Relaxed structures from a DFT study of Te on Si's site at the 90° Shockley partial in Si (Fd-3m)

They can include metastable forms and reference structures, such as a clean host or a free molecule. Learned potentials proposed many of the starting structures, and made any amorphous part.

The defect in the dipole's cell (Si575Te, charge -1, net moment 0.9 μB), relaxed in r2SCAN:
576
Lattice="18.8433 -18.9121 -0.0004 21.0148 18.9121 -0.0003 0 0 15.3992" pbc="T T T"
Si 16.458 -12.991 0.04
Si 23.086 -12.988 0.045
Si 18.672 -12.202 0.036
Si 25.258 -12.152 0.04
Si 11.928 -9.857 0.027
Si 7.478 -6.659 0.049
Si 9.706 -5.791 0.045
Si 30.74 3.359 0.036
Si 30.722 5.78 0.03
Si 32.95 6.657 0.038
Si 26.258 9.058 0.003
Si 21.79 9.853 -0.002
Si 28.497 9.854 0.029
Si 15.172 12.17 0.026
Si 21.758 12.213 0.033
Si 17.347 13.001 0.031
Si 23.973 13 0.044
Si 21.013 -16.15 0.094
Si 16.56 -15.35 0.076
Si 9.698 -3.374 0.067
Si 31.837 -2.874 0.061
Si 5.073 -2.748 0.103
Si 35.365 2.755 0.081
Si 8.652 2.9 0.13
Si 4.345 3.571 0.099
Si 17.253 15.352 0.073
Si 23.877 15.36 0.084
Si 19.429 16.163 0.083
Si 31.496 -0.571 0.161
Si 37.976 -0.389 0.158
Si 2.492 0.405 0.18
Si 35.727 0.401 0.193
Si 4.747 -0.391 0.254
Si 9.096 0.621 0.531
Si 11.364 0.628 1.428
Te 29.034 -0.498 1.722
Si 15.741 -0.401 1.698
Si 26.368 -3.59 1.838
Si 13.146 -3.479 1.825
Si 19.881 -3.547 1.84
Si 28.611 -3.048 1.838
Si 15.442 -2.746 1.825
Si 22.111 -2.733 1.837
Si 22.362 -0.383 1.788
Si 17.997 0.393 1.766
Si 24.603 0.423 1.751
Si 18.289 2.741 1.824
Si 24.95 2.76 1.846
Si 11.781 2.911 1.786
Si 13.997 3.594 1.807
Si 20.521 3.552 1.84
Si 14.058 5.934 1.847
Si 15.287 -9.847 1.926
Si 21.94 -9.845 1.922
Si 28.52 -9.792 1.873
Si 17.518 -9.061 1.918
Si 24.136 -9.038 1.915
Si 30.738 -6.784 1.871
Si 17.548 -6.699 1.879
Si 24.144 -6.696 1.881
Si 13.08 -5.86 1.879
Si 19.777 -5.904 1.875
Si 26.351 -5.932 1.864
Si 27.246 3.49 1.85
Si 20.635 5.91 1.874
Si 27.335 5.867 1.894
Si 29.597 6.616 1.948
Si 16.264 6.702 1.869
Si 22.866 6.704 1.885
Si 9.688 6.803 1.865
Si 16.285 9.046 1.905
Si 22.902 9.066 1.919
Si 11.905 9.811 1.872
Si 18.481 9.854 1.916
Si 25.133 9.85 1.931
Si 17.699 -16.144 2.009
Si 19.895 -15.35 2.011
Si 13.087 -13.029 1.969
Si 19.787 -12.995 1.967
Si 15.313 -12.218 1.959
Si 21.983 -12.199 1.964
Si 10.812 -9.032 1.953
Si 10.826 -6.627 1.957
Si 32.916 -5.972 1.954
Si 6.323 -5.887 1.978
Si 32.862 -3.641 2.002
Si 6.251 -3.514 2.015
Si 34.996 -2.759 2.003
Si 8.471 -2.649 2.027
Si 31.952 2.633 1.99
Si 5.444 2.77 2.034
Si 34.172 3.511 1.993
Si 7.572 3.664 2.042
Si 7.51 5.996 1.971
Si 29.611 9.023 1.953
Si 18.444 12.208 1.953
Si 25.111 12.22 1.964
Si 20.643 13.004 1.963
Si 20.54 15.359 2.003
Si 22.738 16.152 2.015
Si 1.423 -0.399 2.098
Si 34.615 -0.415 2.113
Si 39.032 0.41 2.085
Si 32.328 0.281 2.192
Si 5.814 0.423 2.203
Si 8.093 -0.31 2.389
Si 12.378 -0.307 3.423
Si 14.67 0.403 3.598
Si 12.026 -2.649 3.742
Si 19.06 -0.404 3.704
Si 25.53 -0.406 3.714
Si 21.301 0.414 3.722
Si 15.003 2.746 3.725
Si 10.779 3.76 3.737
Si 18.629 -9.849 3.848
Si 25.22 -9.823 3.845
Si 14.16 -9.058 3.846
Si 20.842 -9.055 3.842
Si 27.418 -9.049 3.801
Si 14.19 -6.677 3.809
Si 20.863 -6.698 3.807
Si 27.413 -6.729 3.793
Si 29.638 -6.072 3.792
Si 16.441 -5.909 3.799
Si 23.074 -5.895 3.804
Si 29.655 -3.767 3.802
Si 16.541 -3.547 3.757
Si 23.156 -3.542 3.773
Si 18.796 -2.755 3.762
Si 25.371 -2.757 3.773
Si 27.711 0.394 3.781
Si 28.34 2.692 3.795
Si 21.6 2.761 3.767
Si 17.225 3.536 3.752
Si 23.855 3.559 3.776
Si 17.33 5.893 3.789
Si 23.97 5.918 3.808
Si 10.783 6.066 3.778
Si 13.003 6.74 3.777
Si 19.543 6.699 3.802
Si 26.222 6.684 3.821
Si 13.005 9.061 3.798
Si 19.575 9.058 3.836
Si 15.202 9.837 3.833
Si 21.79 9.852 3.848
Si 21.012 -16.152 3.943
Si 16.551 -15.356 3.924
Si 16.452 -12.996 3.889
Si 23.084 -12.991 3.895
Si 18.667 -12.208 3.886
Si 25.256 -12.157 3.89
Si 11.923 -9.862 3.877
Si 7.479 -6.66 3.897
Si 9.707 -5.791 3.894
Si 9.7 -3.375 3.916
Si 31.774 -2.868 3.935
Si 35.352 2.75 3.929
Si 30.713 3.347 3.894
Si 4.344 3.568 3.948
Si 30.707 5.773 3.885
Si 32.939 6.649 3.889
Si 26.257 9.061 3.853
Si 28.498 9.853 3.878
Si 15.168 12.172 3.873
Si 21.758 12.212 3.883
Si 17.343 13.004 3.881
Si 23.974 12.999 3.894
Si 17.246 15.356 3.924
Si 23.877 15.359 3.933
Si 19.423 16.162 3.932
Si 5.074 -2.748 3.952
Si 37.941 -0.393 4.003
Si 2.493 0.403 4.028
Si 35.672 0.392 4.036
Si 8.653 2.9 3.979
Si 4.749 -0.392 4.102
Si 31.292 -0.581 4.235
Si 9.099 0.621 4.379
Si 11.366 0.628 5.277
Si 29.043 -0.605 5.365
Si 15.739 -0.401 5.552
Si 17.994 0.393 5.624
Si 11.781 2.911 5.636
Si 28.519 -9.795 5.724
Si 30.739 -6.792 5.727
Si 17.545 -6.7 5.731
Si 24.149 -6.694 5.731
Si 13.081 -5.859 5.729
Si 19.774 -5.906 5.728
Si 26.356 -5.927 5.715
Si 26.41 -3.589 5.692
Si 13.146 -3.479 5.676
Si 19.875 -3.549 5.695
Si 28.621 -2.892 5.676
Si 15.442 -2.746 5.676
Si 22.102 -2.737 5.698
Si 22.329 -0.385 5.667
Si 24.555 0.427 5.658
Si 18.287 2.74 5.676
Si 24.945 2.763 5.703
Si 27.241 3.516 5.723
Si 13.997 3.595 5.658
Si 20.519 3.552 5.695
Si 14.058 5.934 5.698
Si 20.634 5.91 5.725
Si 16.264 6.702 5.718
Si 22.865 6.705 5.738
Si 9.689 6.801 5.715
Si 11.906 9.805 5.723
Si 13.085 -13.026 5.818
Si 19.786 -12.995 5.816
Si 15.312 -12.217 5.808
Si 21.983 -12.199 5.813
Si 15.286 -9.847 5.776
Si 21.94 -9.846 5.772
Si 17.516 -9.062 5.768
Si 10.812 -9.03 5.803
Si 24.136 -9.037 5.766
Si 10.826 -6.626 5.807
Si 32.914 -5.973 5.8
Si 6.324 -5.888 5.827
Si 34.173 3.514 5.844
Si 27.327 5.886 5.752
Si 7.51 5.995 5.821
Si 29.594 6.623 5.803
Si 16.285 9.046 5.753
Si 29.611 9.028 5.803
Si 22.902 9.067 5.769
Si 18.481 9.854 5.764
Si 25.134 9.85 5.782
Si 18.444 12.208 5.8
Si 25.112 12.22 5.813
Si 20.643 13.004 5.811
Si 20.54 15.359 5.85
Si 17.696 -16.145 5.855
Si 19.894 -15.351 5.858
Si 32.85 -3.638 5.855
Si 6.253 -3.515 5.863
Si 34.987 -2.759 5.856
Si 8.473 -2.649 5.876
Si 1.417 -0.4 5.94
Si 39.021 0.408 5.921
Si 31.948 2.648 5.852
Si 5.445 2.77 5.883
Si 7.573 3.663 5.891
Si 22.738 16.152 5.863
Si 34.607 -0.413 5.989
Si 5.82 0.423 6.049
Si 32.308 0.3 6.134
Si 8.097 -0.31 6.237
Si 12.375 -0.306 7.274
Si 28.025 0.32 7.35
Si 25.727 -0.388 7.498
Si 14.666 0.404 7.45
Si 27.419 -6.727 7.641
Si 29.638 -6.05 7.637
Si 29.644 -3.745 7.611
Si 16.54 -3.546 7.61
Si 23.183 -3.529 7.62
Si 18.795 -2.754 7.617
Si 25.403 -2.732 7.605
Si 12.024 -2.649 7.592
Si 19.053 -0.403 7.567
Si 21.291 0.416 7.594
Si 15.001 2.747 7.576
Si 28.39 2.663 7.614
Si 21.6 2.763 7.621
Si 17.223 3.537 7.603
Si 23.856 3.56 7.633
Si 10.778 3.76 7.588
Si 17.329 5.893 7.638
Si 10.783 6.065 7.629
Si 13.002 6.741 7.629
Si 16.455 -12.992 7.738
Si 23.086 -12.99 7.744
Si 18.67 -12.204 7.735
Si 25.257 -12.155 7.74
Si 11.927 -9.854 7.727
Si 18.633 -9.844 7.698
Si 25.223 -9.821 7.695
Si 14.164 -9.053 7.697
Si 20.847 -9.049 7.692
Si 27.42 -9.046 7.652
Si 7.479 -6.658 7.747
Si 14.191 -6.674 7.659
Si 20.873 -6.692 7.656
Si 16.442 -5.907 7.651
Si 23.086 -5.885 7.652
Si 9.707 -5.79 7.744
Si 30.726 3.378 7.749
Si 30.717 5.793 7.737
Si 23.969 5.92 7.663
Si 19.542 6.7 7.652
Si 26.22 6.69 7.68
Si 32.947 6.66 7.74
Si 13.004 9.062 7.651
Si 19.576 9.057 7.685
Si 26.256 9.066 7.708
Si 15.202 9.836 7.68
Si 21.79 9.853 7.697
Si 28.497 9.856 7.729
Si 15.17 12.171 7.719
Si 21.76 12.212 7.73
Si 17.345 13.002 7.729
Si 23.975 12.999 7.742
Si 21.015 -16.151 7.789
Si 16.557 -15.351 7.772
Si 9.699 -3.374 7.766
Si 31.776 -2.885 7.8
Si 5.076 -2.749 7.8
Si 37.956 -0.392 7.849
Si 35.36 2.755 7.778
Si 8.652 2.9 7.829
Si 4.346 3.57 7.796
Si 17.247 15.354 7.772
Si 23.88 15.358 7.779
Si 19.425 16.161 7.779
Si 4.754 -0.391 7.945
Si 2.502 0.405 7.865
Si 35.696 0.399 7.887
Si 31.324 -0.604 8.16
Si 9.096 0.621 8.23
Si 11.362 0.628 9.128
Si 29.083 -0.6 9.196
Si 15.733 -0.4 9.404
Si 26.431 -3.571 9.531
Si 13.144 -3.478 9.526
Si 19.89 -3.543 9.543
Si 28.65 -2.885 9.513
Si 15.44 -2.745 9.527
Si 22.123 -2.731 9.542
Si 22.411 -0.384 9.492
Si 17.986 0.395 9.479
Si 24.678 0.409 9.456
Si 18.285 2.743 9.528
Si 24.974 2.754 9.543
Si 11.78 2.911 9.487
Si 13.995 3.595 9.509
Si 20.517 3.555 9.546
Si 14.057 5.935 9.549
Si 15.292 -9.841 9.625
Si 21.946 -9.84 9.621
Si 28.521 -9.792 9.574
Si 17.522 -9.056 9.618
Si 24.141 -9.03 9.615
Si 30.737 -6.777 9.573
Si 17.552 -6.695 9.58
Si 24.16 -6.686 9.58
Si 13.08 -5.858 9.579
Si 19.783 -5.901 9.577
Si 26.366 -5.912 9.561
Si 27.274 3.484 9.551
Si 20.632 5.913 9.576
Si 27.341 5.864 9.593
Si 16.264 6.701 9.566
Si 22.863 6.708 9.589
Si 9.689 6.803 9.566
Si 16.286 9.044 9.599
Si 22.901 9.069 9.621
Si 11.904 9.817 9.574
Si 18.482 9.852 9.613
Si 25.132 9.855 9.634
Si 18.448 12.205 9.647
Si 17.706 -16.14 9.702
Si 19.901 -15.346 9.706
Si 13.094 -13.017 9.668
Si 19.791 -12.991 9.665
Si 15.32 -12.21 9.658
Si 21.987 -12.194 9.662
Si 10.813 -9.027 9.654
Si 10.826 -6.624 9.658
Si 32.922 -5.982 9.65
Si 6.323 -5.886 9.678
Si 32.868 -3.652 9.706
Si 6.251 -3.514 9.714
Si 35 -2.76 9.706
Si 8.471 -2.649 9.726
Si 31.966 2.657 9.699
Si 5.443 2.77 9.733
Si 34.187 3.524 9.694
Si 7.571 3.664 9.741
Si 7.51 5.996 9.671
Si 29.598 6.629 9.653
Si 29.611 9.032 9.654
Si 25.11 12.223 9.665
Si 20.646 13.002 9.659
Si 20.546 15.357 9.695
Si 22.743 16.152 9.709
Si 1.44 -0.398 9.778
Si 34.657 -0.408 9.84
Si 39.059 0.415 9.751
Si 5.814 0.423 9.9
Si 32.378 0.318 9.997
Si 8.092 -0.31 10.088
Si 12.371 -0.306 11.125
Si 28.099 0.298 11.243
Si 14.661 0.404 11.301
Si 12.023 -2.649 11.443
Si 19.077 -0.402 11.402
Si 25.778 -0.387 11.356
Si 21.329 0.411 11.414
Si 15 2.747 11.426
Si 10.777 3.76 11.438
Si 18.639 -9.839 11.547
Si 25.226 -9.816 11.544
Si 14.167 -9.05 11.546
Si 20.852 -9.044 11.541
Si 27.423 -9.037 11.501
Si 14.194 -6.671 11.508
Si 20.88 -6.686 11.506
Si 27.425 -6.715 11.489
Si 29.644 -6.03 11.489
Si 16.445 -5.905 11.499
Si 23.094 -5.878 11.5
Si 29.659 -3.721 11.464
Si 16.544 -3.544 11.457
Si 23.199 -3.523 11.467
Si 18.801 -2.751 11.461
Si 25.423 -2.726 11.45
Si 28.409 2.655 11.464
Si 21.61 2.761 11.464
Si 17.221 3.54 11.453
Si 23.868 3.553 11.47
Si 17.327 5.896 11.49
Si 23.974 5.914 11.507
Si 10.782 6.066 11.479
Si 13.001 6.744 11.479
Si 19.541 6.702 11.503
Si 26.226 6.68 11.518
Si 13.003 9.067 11.5
Si 19.575 9.059 11.536
Si 15.206 9.828 11.528
Si 21.789 9.854 11.549
Si 21.013 -16.15 11.641
Si 16.571 -15.343 11.621
Si 16.464 -12.985 11.587
Si 23.086 -12.988 11.594
Si 18.677 -12.198 11.584
Si 25.258 -12.151 11.59
Si 11.93 -9.851 11.576
Si 7.478 -6.657 11.598
Si 9.706 -5.79 11.595
Si 9.697 -3.374 11.617
Si 31.803 -2.883 11.643
Si 35.379 2.764 11.623
Si 30.741 3.383 11.594
Si 4.346 3.571 11.647
Si 30.724 5.796 11.585
Si 32.954 6.664 11.589
Si 26.258 9.06 11.553
Si 28.497 9.857 11.579
Si 15.179 12.158 11.564
Si 21.758 12.214 11.583
Si 17.352 12.996 11.577
Si 23.973 13.001 11.594
Si 17.262 15.346 11.617
Si 23.877 15.361 11.632
Si 19.438 16.16 11.624
Si 5.074 -2.747 11.651
Si 38.015 -0.389 11.677
Si 2.494 0.405 11.722
Si 35.789 0.418 11.698
Si 8.65 2.9 11.679
Si 4.748 -0.391 11.8
Si 31.41 -0.592 11.988
Si 9.093 0.621 12.081
Si 11.359 0.628 12.979
Si 29.189 -0.582 13.127
Si 15.74 -0.401 13.247
Si 22.406 -0.384 13.334
Si 17.997 0.394 13.315
Si 24.668 0.411 13.288
Si 11.779 2.91 13.337
Si 28.521 -9.789 13.423
Si 30.738 -6.771 13.423
Si 17.553 -6.693 13.429
Si 24.164 -6.68 13.429
Si 13.081 -5.858 13.429
Si 19.783 -5.899 13.425
Si 26.371 -5.903 13.41
Si 26.446 -3.56 13.38
Si 13.146 -3.478 13.375
Si 19.89 -3.542 13.389
Si 28.664 -2.857 13.372
Si 15.442 -2.745 13.375
Si 22.122 -2.731 13.384
Si 18.288 2.742 13.373
Si 24.971 2.755 13.39
Si 27.269 3.491 13.384
Si 13.994 3.596 13.358
Si 20.522 3.553 13.389
Si 14.056 5.935 13.398
Si 20.635 5.911 13.423
Si 27.341 5.87 13.438
Si 16.263 6.703 13.419
Si 22.866 6.704 13.434
Si 9.689 6.805 13.416
Si 11.904 9.821 13.424
Si 13.104 -13.01 13.516
Si 19.79 -12.991 13.516
Si 15.327 -12.205 13.507
Si 21.987 -12.193 13.513
Si 15.295 -9.837 13.475
Si 21.948 -9.838 13.471
Si 17.524 -9.054 13.467
Si 10.814 -9.028 13.503
Si 24.144 -9.026 13.465
Si 10.826 -6.625 13.507
Si 32.931 -5.995 13.492
Si 6.322 -5.887 13.528
Si 32.888 -3.674 13.54
Si 35.015 -2.765 13.544
Si 31.994 2.668 13.533
Si 34.203 3.535 13.54
Si 7.51 5.997 13.521
Si 29.601 6.627 13.501
Si 16.285 9.047 13.455
Si 29.612 9.03 13.504
Si 22.902 9.066 13.469
Si 25.133 9.85 13.482
Si 18.482 9.853 13.465
Si 18.446 12.207 13.501
Si 25.11 12.22 13.514
Si 20.644 13.005 13.512
Si 17.703 -16.141 13.557
Si 19.899 -15.347 13.559
Si 6.25 -3.514 13.565
Si 8.47 -2.649 13.577
Si 1.428 -0.396 13.642
Si 34.772 -0.402 13.629
Si 39.04 0.412 13.624
Si 5.443 2.771 13.583
Si 7.571 3.665 13.592
Si 20.543 15.36 13.55
Si 22.74 16.154 13.563
Si 32.561 0.36 13.73
Si 5.812 0.423 13.752
Si 8.09 -0.31 13.939
Si 12.376 -0.307 14.973
Si 27.959 0.383 14.964
Si 14.668 0.403 15.147
Si 19.069 -0.404 15.246
Si 25.699 -0.384 15.224
Si 27.424 -6.713 15.338
Si 29.644 -6.03 15.345
Si 16.443 -5.907 15.348
Si 23.087 -5.882 15.349
Si 29.691 -3.714 15.296
Si 16.543 -3.546 15.306
Si 23.183 -3.526 15.316
Si 18.799 -2.753 15.308
Si 25.405 -2.731 15.291
Si 12.024 -2.649 15.292
Si 21.315 0.413 15.255
Si 15.002 2.746 15.274
Si 28.387 2.695 15.319
Si 21.606 2.761 15.311
Si 17.224 3.537 15.301
Si 23.863 3.554 15.316
Si 10.778 3.76 15.287
Si 17.329 5.894 15.339
Si 10.783 6.066 15.328
Si 13.002 6.742 15.327
Si 13.004 9.064 15.347
Si 18.635 -9.843 15.397
Si 25.226 -9.816 15.394
Si 14.164 -9.054 15.396
Si 20.848 -9.048 15.391
Si 27.423 -9.037 15.351
Si 14.192 -6.674 15.358
Si 20.874 -6.69 15.355
Si 23.973 5.915 15.356
Si 19.543 6.7 15.352
Si 26.226 6.678 15.368
Si 19.575 9.058 15.386
Si 15.203 9.836 15.385
